At the r2SCAN+rVV10 level, the (11-20) surface of 15R-ZnS (R3m) shows an IP of 6.4 eV. In experiments on ZnS (phase not stated), the ionisation energy is 7.5 eV.